ScBe5 (P6/mmm), r2SCAN structure | PBEsol + Boltzmann transport with a constant mean free path (remark: the same calculation in r2SCAN missed its lab check) | ordinary Hall coefficient R0 at 295 K in a weak field parallel to a (negative for electron-like carriers) 2.23 ×10⁻¹⁰ m³/C | weak-field ordinary Hall constant at 295 K for a c-axis field (positive if hole-like) 0.125 ×10⁻¹⁰ m³/C | ordinary Hall coefficient R0 in the weak-field limit at 295 K, averaged over directions (negative for electron-like carriers) 1.53 ×10⁻¹⁰ m³/C
NaAu2 (Fd-3m), r2SCAN structure | LAK + Boltzmann transport with a constant relaxation time (remark: the same calculation in r2SCAN missed its lab check on Hall coefficients for a constant mean free path) | ordinary Hall coefficient R0 in the weak-field limit at 295 K (negative for electron-like carriers) -0.571 ×10⁻¹⁰ m³/C
SrPdAs (P63/mmc, no. 194), r2SCAN-relaxed structure | PBEsol + Boltzmann transport with a constant mean free path (remark: the same calculation in r2SCAN missed its lab check; so anisotropic that a polycrystal's value can lie far from the mean) | ordinary Hall coefficient R0 at 295 K in a weak field parallel to a (negative for electron-like carriers) 6.80 ×10⁻¹⁰ m³/C | weak-field ordinary Hall constant at 295 K for a c-axis field (positive if hole-like) 4.83 ×10⁻¹⁰ m³/C | ordinary Hall coefficient R0 in the weak-field limit at 295 K, averaged over directions (negative for electron-like carriers) 6.14 ×10⁻¹⁰ m³/C
Au2Be (I4/mmm, no. 139) | r²SCAN + Boltzmann transport with electron-phonon scattering (remark: this method missed its lab check on Hall coefficients for a constant mean free path; the functionals disagree on the Hall coefficient's sign) | ordinary Hall coefficient R0 at 295 K in a weak field parallel to a (negative for electron-like carriers) -0.575 ×10⁻¹⁰ m³/C | weak-field ordinary Hall constant at 295 K for a c-axis field (positive if hole-like) -0.167 ×10⁻¹⁰ m³/C | ordinary Hall coefficient R0 in the weak-field limit at 295 K, averaged over directions (negative for electron-like carriers) -0.439 ×10⁻¹⁰ m³/C | phonon-limited Hall mobility at 295 K from direction-averaged transport coefficients 5.4 cm² V⁻¹ s⁻¹
YB6 (Pm-3m, no. 221), r2SCAN-relaxed structure | PBEsol + Boltzmann transport with a constant mean free path (remark: the same calculation in r2SCAN missed its lab check) | ordinary Hall coefficient R0 in the weak-field limit at 295 K (negative for electron-like carriers) -2.00 ×10⁻¹⁰ m³/C
bcc Li, r2SCAN-relaxed structure | HSE06 + Boltzmann transport with a constant mean free path (remark: the same calculation in r2SCAN missed its lab check) | ordinary Hall coefficient R0 in the weak-field limit at 295 K (negative for electron-like carriers) -1.31 ×10⁻¹⁰ m³/C
LaPt4Ge12 (Im-3, no. 204), r2SCAN-relaxed structure | r²SCAN + Boltzmann transport with a constant mean free path (remark: this method missed its lab check) | ordinary Hall coefficient R0 in the weak-field limit at 295 K (negative for electron-like carriers) 2.87 ×10⁻¹⁰ m³/C
LuOs2 (P63/mmc, no. 194), r2SCAN-relaxed structure | r²SCAN + Boltzmann transport with a constant relaxation time (remark: this method missed its lab check on Hall coefficients for a constant mean free path; a component's sign depends on the scattering that is assumed; so anisotropic that a polycrystal's value can lie far from the mean) | ordinary Hall coefficient R0 at 295 K in a weak field parallel to a (negative for electron-like carriers) 1.24 ×10⁻¹⁰ m³/C | weak-field ordinary Hall constant at 295 K for a c-axis field (positive if hole-like) -1.34 ×10⁻¹⁰ m³/C | ordinary Hall coefficient R0 in the weak-field limit at 295 K, averaged over directions (negative for electron-like carriers) 0.381 ×10⁻¹⁰ m³/C
Ba2Nb5O9 (P4/mmm, no. 123), r2SCAN-relaxed structure | r²SCAN + SOC + Boltzmann transport with a constant relaxation time (remark: the same calculation in r2SCAN missed its lab check on Hall coefficients for a constant mean free path; so anisotropic that a polycrystal's value can lie far from the mean) | ordinary Hall coefficient R0 at 295 K in a weak field parallel to a (negative for electron-like carriers) -6.66 ×10⁻¹⁰ m³/C | weak-field ordinary Hall constant at 295 K for a c-axis field (positive if hole-like) -3.25 ×10⁻¹⁰ m³/C | ordinary Hall coefficient R0 in the weak-field limit at 295 K, averaged over directions (negative for electron-like carriers) -5.52 ×10⁻¹⁰ m³/C
Hf2SnC MAX phase (P63/mmc), r2SCAN structure | r²SCAN + SOC + Boltzmann transport with a constant mean free path (remark: the same calculation in r2SCAN missed its lab check) | ordinary Hall coefficient R0 at 295 K in a weak field parallel to a (negative for electron-like carriers) -2.35 ×10⁻¹⁰ m³/C | weak-field ordinary Hall constant at 295 K for a c-axis field (positive if hole-like) -1.37 ×10⁻¹⁰ m³/C | ordinary Hall coefficient R0 in the weak-field limit at 295 K, averaged over directions (negative for electron-like carriers) -2.02 ×10⁻¹⁰ m³/C
InNbS2 (P-6m2, no. 187), r2SCAN-relaxed structure | HSE06 + Boltzmann transport with a constant mean free path (remark: the same calculation in r2SCAN missed its lab check) | ordinary Hall coefficient R0 at 295 K in a weak field parallel to a (negative for electron-like carriers) 3.77 ×10⁻¹⁰ m³/C | weak-field ordinary Hall constant at 295 K for a c-axis field (positive if hole-like) 2.17 ×10⁻¹⁰ m³/C | ordinary Hall coefficient R0 in the weak-field limit at 295 K, averaged over directions (negative for electron-like carriers) 3.24 ×10⁻¹⁰ m³/C
LaPdHg (P-62m, no. 189), r2SCAN-relaxed structure | LAK + Boltzmann transport with a constant mean free path (remark: the same calculation in r2SCAN missed its lab check) | ordinary Hall coefficient R0 at 295 K in a weak field parallel to a (negative for electron-like carriers) -0.263 ×10⁻¹⁰ m³/C | weak-field ordinary Hall constant at 295 K for a c-axis field (positive if hole-like) -0.750 ×10⁻¹⁰ m³/C | ordinary Hall coefficient R0 in the weak-field limit at 295 K, averaged over directions (negative for electron-like carriers) -0.426 ×10⁻¹⁰ m³/C
B32 LiCd, r2SCAN-relaxed structure | LAK + Boltzmann transport with a constant mean free path (remark: the same calculation in r2SCAN missed its lab check) | ordinary Hall coefficient R0 in the weak-field limit at 295 K (negative for electron-like carriers) 0.678 ×10⁻¹⁰ m³/C
PtSbS (P213), r2SCAN structure | LAK + Boltzmann transport with a constant relaxation time (remark: the same calculation in r2SCAN missed its lab check on Hall coefficients for a constant mean free path; the mean Hall coefficient's sign depends on the scattering that is assumed) | ordinary Hall coefficient R0 in the weak-field limit at 295 K (negative for electron-like carriers) -11.3 ×10⁻¹⁰ m³/C
1T-HfTe2 (P-3m1, no. 164), r2SCAN-relaxed structure | r²SCAN + SOC + Boltzmann transport with a constant relaxation time (remark: the same calculation in r2SCAN missed its lab check on Hall coefficients for a constant mean free path; without dispersion, so weakly bound layers or chains may lie too far apart; it has a gap, or nearly one, in some functional, so may be no metal; the lattice has imaginary phonons at 295 K in one or more functionals; the mean Hall coefficient's sign depends on the scattering that is assumed; so anisotropic that a polycrystal's value can lie far from the mean) | ordinary Hall coefficient R0 at 295 K in a weak field parallel to a (negative for electron-like carriers) -52.3 ×10⁻¹⁰ m³/C | weak-field ordinary Hall constant at 295 K for a c-axis field (positive if hole-like) 116 ×10⁻¹⁰ m³/C | ordinary Hall coefficient R0 in the weak-field limit at 295 K, averaged over directions (negative for electron-like carriers) 3.71 ×10⁻¹⁰ m³/C
CaRh2Ge2 (I4/mmm, no. 139), r2SCAN-relaxed structure | r²SCAN + Boltzmann transport with a constant mean free path (remark: this method missed its lab check; the mean Hall coefficient's sign depends on the scattering that is assumed; the bands' parts of the mean Hall coefficient nearly cancel, so unequal scattering could change even its sign) | ordinary Hall coefficient R0 at 295 K in a weak field parallel to a (negative for electron-like carriers) 2.49 ×10⁻¹⁰ m³/C | weak-field ordinary Hall constant at 295 K for a c-axis field (positive if hole-like) -5.02 ×10⁻¹⁰ m³/C | ordinary Hall coefficient R0 in the weak-field limit at 295 K, averaged over directions (negative for electron-like carriers) -0.011 ×10⁻¹⁰ m³/C
Zr5Sb4 (P63/mcm), r2SCAN structure | PBEsol + Boltzmann transport with a constant relaxation time (remark: the same calculation in r2SCAN missed its lab check on Hall coefficients for a constant mean free path; the mean Hall coefficient's sign depends on the scattering that is assumed; so anisotropic that a polycrystal's value can lie far from the mean) | ordinary Hall coefficient R0 at 295 K in a weak field parallel to a (negative for electron-like carriers) -9.93 ×10⁻¹⁰ m³/C | weak-field ordinary Hall constant at 295 K for a c-axis field (positive if hole-like) 7.05 ×10⁻¹⁰ m³/C | ordinary Hall coefficient R0 in the weak-field limit at 295 K, averaged over directions (negative for electron-like carriers) -4.27 ×10⁻¹⁰ m³/C
fcc Tl, r2SCAN-relaxed structure | PBEsol + Boltzmann transport with a constant relaxation time (remark: the same calculation in r2SCAN missed its lab check on Hall coefficients for a constant mean free path; the lattice has imaginary phonons at 295 K in one or more functionals) | ordinary Hall coefficient R0 in the weak-field limit at 295 K (negative for electron-like carriers) 0.098 ×10⁻¹⁰ m³/C
Heusler YAg2In, r2SCAN-relaxed structure | r²SCAN + Boltzmann transport with a constant mean free path (remark: this method missed its lab check; the mean Hall coefficient's sign depends on the scattering that is assumed; the bands' parts of the mean Hall coefficient nearly cancel, so unequal scattering could change even its sign) | ordinary Hall coefficient R0 in the weak-field limit at 295 K (negative for electron-like carriers) 0.855 ×10⁻¹⁰ m³/C
MnP-type WP, r²SCAN geometry, b < a < c setting | r²SCAN + Boltzmann transport with a constant mean free path (remark: this method missed its lab check; so anisotropic that a polycrystal's value can lie far from the mean) | ordinary Hall coefficient R0 at 295 K in a weak field parallel to a (negative for electron-like carriers) -2.84 ×10⁻¹⁰ m³/C | ordinary low-field Hall coefficient RH for B ∥ b at 295 K (negative for electrons) -6.69 ×10⁻¹⁰ m³/C | weak-field ordinary Hall constant at 295 K for a c-axis field (positive if hole-like) 2.98 ×10⁻¹⁰ m³/C | ordinary Hall coefficient R0 in the weak-field limit at 295 K, averaged over directions (negative for electron-like carriers) -2.19 ×10⁻¹⁰ m³/C
SrAuCd (Pnma, no. 62), r²SCAN geometry, b < a < c setting | r²SCAN + Boltzmann transport with a constant relaxation time (remark: this method missed its lab check on Hall coefficients for a constant mean free path) | ordinary Hall coefficient R0 at 295 K in a weak field parallel to a (negative for electron-like carriers) 4.79 ×10⁻¹⁰ m³/C | ordinary low-field Hall coefficient RH for B ∥ b at 295 K (negative for electrons) -4.28 ×10⁻¹⁰ m³/C | weak-field ordinary Hall constant at 295 K for a c-axis field (positive if hole-like) 0.523 ×10⁻¹⁰ m³/C | ordinary Hall coefficient R0 in the weak-field limit at 295 K, averaged over directions (negative for electron-like carriers) 0.342 ×10⁻¹⁰ m³/C
NiPdTe (Pnma, no. 62), r2SCAN-optimized geometry with lattice parameters b < c < a | r²SCAN + SOC + Boltzmann transport with a constant mean free path (remark: the same calculation in r2SCAN missed its lab check) | ordinary Hall coefficient R0 at 295 K in a weak field parallel to a (negative for electron-like carriers) -2.59 ×10⁻¹⁰ m³/C | ordinary low-field Hall coefficient RH for B ∥ b at 295 K (negative for electrons) -4.39 ×10⁻¹⁰ m³/C | weak-field ordinary Hall constant at 295 K for a c-axis field (positive if hole-like) 0.936 ×10⁻¹⁰ m³/C | ordinary Hall coefficient R0 in the weak-field limit at 295 K, averaged over directions (negative for electron-like carriers) -2.01 ×10⁻¹⁰ m³/C
Pt2Si (I4/mmm) | r²SCAN + Boltzmann transport with electron-phonon scattering (remark: this method missed its lab check on Hall coefficients for a constant mean free path; so anisotropic that a polycrystal's value can lie far from the mean) | ordinary Hall coefficient R0 at 295 K in a weak field parallel to a (negative for electron-like carriers) -0.994 ×10⁻¹⁰ m³/C | weak-field ordinary Hall constant at 295 K for a c-axis field (positive if hole-like) 0.687 ×10⁻¹⁰ m³/C | ordinary Hall coefficient R0 in the weak-field limit at 295 K, averaged over directions (negative for electron-like carriers) -0.434 ×10⁻¹⁰ m³/C | phonon-limited Hall mobility at 295 K from direction-averaged transport coefficients 11 cm² V⁻¹ s⁻¹
Lu2Pd2In (P4/mbm, no. 127), r2SCAN-relaxed structure | HSE06 + Boltzmann transport with a constant mean free path (remark: the same calculation in r2SCAN missed its lab check) | ordinary Hall coefficient R0 at 295 K in a weak field parallel to a (negative for electron-like carriers) -1.86 ×10⁻¹⁰ m³/C | weak-field ordinary Hall constant at 295 K for a c-axis field (positive if hole-like) -10.6 ×10⁻¹⁰ m³/C | ordinary Hall coefficient R0 in the weak-field limit at 295 K, averaged over directions (negative for electron-like carriers) -4.76 ×10⁻¹⁰ m³/C